DFT results

| Formula | Symmetry | System | Theory | Remark | Result |
|---|---|---|---|---|---|
| Ba₂BiTaO₆ | R3̄, rhombohedral | W-for-Ba substitution, 1 out of 6 | r²SCAN | - | total magnetization of the cell 2 μB; largest single-site spin moment (m_max) 1.126 μB |
| (101) BaRh₂Ge₂ surface | I4/mmm, tetragonal | 11.8 Å thick layer | GGA-PBEsol | - | surface energy σ 1.36 J m-2 |
| (110) AuSn₄ surface | I4₁/a, tetragonal | 6.6 Å thick layer | MACE-MPA-0 (machine-learned potential) | - | surface energy σ 0.36 J m-2 |
| YZn₂Al₂ | I4/mmm, tetragonal | neutral interstitial Ne, simulation box of 25 atoms | r²SCAN | - | DOS near E_F (about ±0.4 eV) 0.254 states/eV per atom |
| NbAu2 | P6/mmm | (10-10) surface, 16.0 Å film | TASK | - | DOS near E_F (about ±0.2 eV) 0.579 states/eV per atom |
| wolframite-type MgMoO₄ | - | - | TM | doubtful | direction-averaged hole mass m_h (harmonic mean) 2.834 mₑ |
| TlGaO₂ | Ima2, orthorhombic | Mg-for-Tl substitution, 1 out of 8 | HSE | - | calculated largest eigenvalue gap in the neighborhood of the Fermi level 1.891 eV; calculated gap between the highest occupied and lowest unoccupied levels 0.674 eV; total magnetization of the cell 1 μB; largest single-site spin moment (m_max) 0.093 μB |
| CoPtNi₂SiGe | Imm2, orthorhombic | - | PET-OMat-S (machine-learned potential) | - | V/N 12.7 Å^3/atom |